According to rev-vdW-DF2, the dissociation of adsorbed CH2C into adsorbed CHC and H on Rh(100) (remark: not checked against measurements) has a ΔE of reaction with adsorbates at infinite separation of -0.15 eV.